Computed values

We ran ωB97M-V//r²SCAN+rVV10 on the reaction N-H* + MoO2Br2 → N-MoO2Br* + HBr on AlN(0001) with three NH2 and one NH3 per four surface Al atoms (1.00 nm² surface unit cell) (remark: not checked against measurements; the polar slab has an unscreened field) and found that its ΔE_rxn (separated reactants → separated products) is 0.23 eV.
When PdBi (space group No. 36) (r²SCAN geometry, b < a < c setting) is calculated with LAK + Boltzmann transport with a constant mean free path (remark: not checked against measurements), the transverse orbital magnetoresistance Δρ/ρ at Bλ = 100 T nm (averaged over three axes) is 2.7 %, the transverse orbital magnetoresistance Δρ/ρ at Bλ = 1000 T nm (averaged over three axes) is 53 %, the longitudinal orbital MR ratio [ρ(B) − ρ(0)]/ρ(0) at Bℓ = 100 T nm, three-axis mean is 1.1 % and the longitudinal orbital MR ratio [ρ(B) − ρ(0)]/ρ(0) at Bℓ = 1000 T nm, three-axis mean is 16 %.
We ran ωB97M-V/SMD//B3LYP-D4 on the aqueous oxidation of the Si-Si bond of Si(OSiH3)3-SiH3 (a cluster model of silicon under its native oxide) by peracetic acid (microsolvated by 3 additional H2O, c(etchant) = 1 mol/L, oxidation in multiple steps) (remark: this method missed its lab check; in ωB97M-V/SMD it lies below a neighboring minimum, so is no barrier from that side) and found that its Gibbs free energy of the first transition state (Si-O bond formation and H transfer) relative to the separated reactants at 25 °C is 71.4 kJ/mol.
When interstitial Mo in monoclinic HfO2 (space group P21/c) (charge -3, spin 1/2, about C1 symmetry, nucleus: O with 3 Hf at 2.01 to 2.14 Å, 3.1 Å from the atom with the most spin) is calculated with r²SCAN on HSE06 geometries (remark: this charge is never the stable one), the ¹⁷O quadrupole coupling constant is 0.93 MHz and the integrated spin magnetization in the atom's Voronoi volume is 0.054 electrons.
When the reaction CH2NH* → CH2N* + H* on Si-terminated tetragonal MoSi2(112) is calculated with rev-vdW-DF2 (remark: this method missed its lab check), the E_TS − E_IS, with the adsorbed reactant as initial state is 1.20 eV and the transition-state energy referenced to the vapor-phase reactant is -0.56 eV.
We ran CCSD(T)//PBE0-D3(BJ) on the gas-phase reaction SiCl2(CH3)2 → SiCl(CH2)(CH3) + HCl (remark: the same calculation in ωB97M-V missed its lab check on main-group barriers) and found that its activation enthalpy at 298 K (one step) is 328.0 kJ/mol.
When one In atom on free-standing monolayer 1H-WSe2 with one W vacancy is calculated with RPBE on r²SCAN+rVV10 geometries (remark: not checked against measurements; a trap on the path costs more to leave; from below, a trap on the path costs more to leave; leaving the opening costs more), the ΔE‡ for downward passage through the sheet, relative to the landing site on the upper face is 0.46 eV and the penetration barrier from below, relative to the landing site is 0.46 eV.
We ran HSE06//r²SCAN+rVV10 on Si(111), with one H on each top Si atom (remark: a thin slab's edges, which may be those of its other face) and found that its VBM energy with respect to the vacuum level is -5.15 eV and its energy of the bottom of the conduction band, with the vacuum level as zero is -3.44 eV.
When a Ti atom (in Cl2Ti; bonded to 2 Cl, and to 4 Ir of the surface) of the adsorbed product of the step TiCl3* → TiCl2* + Cl* (earlier: TiCl4 dissociates at its bond to Cl) on clean (111) surface of iridium (adsorbed at an areal density of 0.98/nm²) is calculated with RPBE ΔSCF on r²SCAN+rVV10 geometries (remark: not checked against measurements; the product may have lower forms; less sure for a transition metal in a compound), the titanium 2p3/2 core-electron binding energy shift (ΔCEBE) from Ti bonded to 4 Cl in gaseous TiCl4, after addition of the work function of the surface without adsorbate is -4.56 eV.
When the reaction HF + SiH(OH)(GeH3)2 → SiF(OH)(GeH3)2 + H2 in aqueous solution (un-ionized molecules at 1 M in pure water, without explicit solvation) is calculated with DLPNO-CCSD(T)/CBS//B3LYP-D4 plus ωB97M-V/SMD solvation (remark: checked against only a few measurements; the continuum hydrates HF too weakly), the reaction Gibbs energy Δ_rG at 25 °C is -106.7 kJ/mol.
We ran ωB97X-D3(BJ) on the gas-phase reaction C6H5NH2 + cyclo[NHSiH2NHSiH2] → C6H5NHSiH2NHSiH2NH2 (second reactant: a molecular model of a silazane ring of two Si; surface modeled: silicon nitride) (remark: a structure keeps a stray imaginary mode) and found that its length of the silicon–nitrogen bond that reacts in the second reactant is 1.73 angstrom, its Mayer bond order in reactant 2 of the Si–N bond involved in the reaction is 1.05 and its Hirshfeld stockholder charge on the Si atom where the second reactant reacts is 0.42 e.
When an H atom (neighbours Ga at 1.53 Å (which has 3 O), Ga at 2.10 Å (5 O); nearest O at 2.30 and 2.45 Å) at an O vacancy holding one H (charge -1; as H on metal; the missing O was bonded to 1 In, 2 Ga and 1 Zn; nearest metals Zn at 1.5 Å, Ga at 1.8 Å, Ga at 2.1 Å, Zn at 2.6 Å and In at 3.6 Å) in amorphous In-Ga-Zn oxide (In:Ga:Zn = 2:3:1) is calculated with LAK on r²SCAN geometries (remark: such values missed their lab check, which had only other elements; a learned potential made the glass; metals trap two of the electrons, and in HSE06 such forms are almost never as stable as charge +1), the ²H quadrupole coupling constant C_Q is 0.093 MHz and the η (EFG) is 0.23.
When the reaction Zr(OCH3)2* + F* + CH3OH(g) → Zr(OCH3)3* + HF(g) at a top Zr atom (originally bonded to 6 F) on β-ZrF4(100) (1.54 nm² cell) is calculated with ωB97M-V//r²SCAN+rVV10 (remark: not checked against measurements; a state may be metastable), the energy of reaction for ligand uptake is 0.44 eV.
We ran ωB97M-V//ωB97X-D3(BJ) on the gas-phase dissociative electron attachment e⁻ + HfEtCl → HfCl⁻ + C2H5 (remark: not checked against measurements; the spin-orbit correction may lower a closed shell slightly too much) and found that its thermodynamic threshold energy at 0 K is 2.58 eV.
When a trivalent germanium center back-bonded to three silicon atoms near the SiO2/Si0.75Ge0.25(001) interface (relaxed Si0.75Ge0.25) (0.5 Å into the Si0.75Ge0.25 from interface 2, total charge 0, reaction: Ge• + H2 → Ge-H + H) is calculated with HISS (remark: one path at one site in one model; the released atom ends up bonded, not free; the reactants have a lower arrangement; the same calculation in HSE06 missed its lab check), the forward activation energy is 0.39 eV and the reaction energy is -0.76 eV.
We ran r²SCAN + a Boltzmann size-effect model on CaNi2P2 (space group I4/mmm) ((100) top surface, current along [010], single crystal with fully diffuse surfaces) (remark: not checked against measurements; its bulk resistivity comes from a calculation that missed its lab check) and found that its 295 K resistivity of a square nanowire, 5 nm × 5 nm cross-section is 48.3 micro-ohm cm, its 295 K resistivity of a square nanowire, 10 nm × 10 nm cross-section is 33.2 micro-ohm cm and its 295 K resistivity of a square nanowire, 20 nm × 20 nm cross-section is 25.4 micro-ohm cm.